At the DFT (PBEsol) level, TlCdSbCl6 (P312) shows a C13 of 13.33 GPa, a C33 of 15.58 GPa, a C44 of 7.29 GPa, a Voigt-Reuss-Hill Poisson ratio ν_VRH of 0.353, a longitudinal sound velocity vl (polycrystalline) of 2.521 km/s and a S-wave velocity of the polycrystalline material of 1.200 km/s.